compound, system, functional, remark, thermochemical threshold energy at 0 K [eV]
gas-phase electron-impact dissociative ionization e + PFCl2 → PCl2⁺ + F + 2e, -, r2SCAN-D4//ωB97X-D3(BJ), not checked against measurements, 13.60
gas-phase ion-pair formation e⁻ + Sn(OtBu) → Sn⁻ + OtBu⁺ (rearranged) + e⁻, -, B2GP-PLYP-D3(BJ)//ωB97X-D3(BJ), not checked against measurements, 8.04
dissociative electron attachment to gas-phase BBr3(py) yielding Br⁻ and BBr2(py), py: pyridine, ωB97M-V//ωB97X-D3(BJ), not checked against measurements, -0.29
Br⁻ + PH2⁺ ion-pair channel of gas-phase PH2Br under electron impact, -, ωB97M-V//ωB97X-D3(BJ), not checked against measurements, 9.16
gas-phase ion-pair formation e⁻ + GeMe2Br2 → GeMeBr2⁻ + CH3⁺ + e⁻, -, r2SCAN-D4//ωB97X-D3(BJ), not checked against measurements, 10.30
gas-phase electron-impact dissociative ionization e + C2F3Cl → CFClCF⁺ + F + 2e, parent molecule: chlorotrifluoroethylene, r2SCAN-D4//ωB97X-D3(BJ), a ground state's spin is unsure, 14.72
gas-phase dissociative electron attachment e⁻ + LaCp2 → LaCp + Cp⁻, -, ωB97M-V//ωB97X-D3(BJ), not checked against measurements; a ground state's spin is unsure; spin-contaminated, 2.47
the gas-phase dissociative ionization e⁻ + VO(NH2) → VO + NH2⁺ + 2 e⁻, -, ωB97M-V//ωB97X-D3(BJ), not checked against measurements, 14.54
formation of the In(NCO)2⁺/NCO⁻ ion pair in electron collisions with free In(NCO)3 molecules, -, PBE0-D3(BJ)//ωB97X-D3(BJ), not checked against measurements, 8.15
the gas-phase ion-pair formation e⁻ + SeH(OMe) → Se(OMe)⁺ + H⁻ + e⁻, -, PBE0-D3(BJ)//ωB97X-D3(BJ), not checked against measurements, 10.98
F⁻ + TiF(OH)2⁺ ion-pair channel of gas-phase TiF2(OH)2 under electron impact, -, r2SCAN-D4//ωB97X-D3(BJ), not checked against measurements, 10.44
gas-phase dissociative electron attachment e⁻ + Zn(NHMe)2 → Zn(NHMe) + NHMe⁻, -, CCSD(T)//ωB97X-D3(BJ), not checked against measurements, 3.03
gas-phase ion-pair formation e⁻ + SiMe3(NEtMe) → SiMe2(NEtMe)⁺ + CH3⁻ + e⁻, -, B2GP-PLYP-D3(BJ)//ωB97X-D3(BJ), not checked against measurements, 9.12
I⁻ + TiI⁺ ion-pair channel of gas-phase TiI2 under electron impact, -, r2SCAN-D4//ωB97X-D3(BJ), not checked against measurements, 7.46
the gas-phase ion-pair formation e⁻ + AlCl(OH)2 → Al(OH)2⁺ + Cl⁻ + e⁻, -, ωB97M-V//ωB97X-D3(BJ), not checked against measurements; a structure keeps a stray imaginary mode, 8.74
gas-phase dissociative electron attachment e⁻ + GaMe3(C2H4) → GaMe2(C2H4)⁻ + CH3, -, r2SCAN-D4//ωB97X-D3(BJ), not checked against measurements, 1.45
gas-phase electron-impact dissociative ionization Mo(CO)(NH3) + e⁻ → CO⁺ + Mo(NH3) + 2e⁻, -, CCSD(T)//ωB97X-D3(BJ), not checked against measurements; a ground state's spin is unsure, 15.26
gas-phase electron-impact dissociative ionization ZnCl(OH) + e⁻ → OH⁺ + ZnCl + 2e⁻, -, PBE0-D3(BJ)//ωB97X-D3(BJ), not checked against measurements, 16.92
the gas-phase dissociative ionization e⁻ + SiH2F2 → SiHF2 + H⁺ + 2 e⁻, -, B2GP-PLYP-D3(BJ)//ωB97X-D3(BJ), not checked against measurements, 17.58
gas-phase dissociative electron attachment e⁻ + SiH3(NEtMe) → SiH2(NEtMe) + H⁻, -, B2GP-PLYP-D3(BJ)//ωB97X-D3(BJ), not checked against measurements, 3.18
electron-attachment-induced OH loss from gas-phase AsH(OH) giving AsH⁻, -, B2GP-PLYP-D3(BJ)//ωB97X-D3(BJ), not checked against measurements, 2.27
the gas-phase dissociative electron attachment e⁻ + ZrOI2 → ZrI2⁻ + O, -, ωB97M-V//ωB97X-D3(BJ), not checked against measurements; a ground state's spin is unsure, 5.82
gas-phase ion-pair formation e⁻ + WF5(NEt2) → WF5⁻ + NEt2⁺ (rearranged) + e⁻, -, ωB97M-V//ωB97X-D3(BJ), not checked against measurements, 5.72
electron-attachment-induced cleavage of vapor-phase TaO2I into neutral TaOI and the atomic oxygen anion, -, CCSD(T)//ωB97X-D3(BJ), not checked against measurements; a ground state's spin is unsure, 5.69
the gas-phase dissociative electron attachment e⁻ + TaHF3 → TaF3⁻ + H, -, PBE0-D3(BJ)//ωB97X-D3(BJ), not checked against measurements, 1.88
gas-phase ion-pair formation e⁻ + Ga(CH2tBu)Cl2 → Ga(CH2tBu)Cl⁺ + Cl⁻ + e⁻, -, r2SCAN-D4//ωB97X-D3(BJ), not checked against measurements, 7.37
electron-attachment-induced cleavage of vapor-phase CrO2(NH2)2 into neutral CrO(NH2)2 and the atomic oxygen anion, -, r2SCAN-D4//ωB97X-D3(BJ), not checked against measurements; the double hybrid and the other functionals disagree; a structure keeps a stray imaginary mode, 3.95
the gas-phase ion-pair formation e⁻ + OiPr → Me2CO⁺ + H⁻ + e⁻, parent molecule: isopropoxyl radical, ωB97M-V//ωB97X-D3(BJ), not checked against measurements, 9.24
electron-attachment-induced CO loss from gas-phase PtCl2(CO) giving PtCl2⁻, -, B2GP-PLYP-D3(BJ)//ωB97X-D3(BJ), not checked against measurements, -1.76
gas-phase dissociative ionization e⁻ + GaMe(OMe)2 → GaMe(OMe)⁺ + OCH3 + 2 e⁻, -, ωB97M-V//ωB97X-D3(BJ), not checked against measurements, 10.36
electron-attachment-induced cleavage of vapor-phase RhOBr into neutral RhBr and the atomic oxygen anion, -, ωB97M-V//ωB97X-D3(BJ), "not checked against measurements; unsure, as CCSD(T) disagrees", 2.02
the gas-phase ion-pair formation e⁻ + SiCl(NCO) → SiCl⁺ + NCO⁻ + e⁻, -, CCSD(T)//ωB97X-D3(BJ), not checked against measurements, 8.44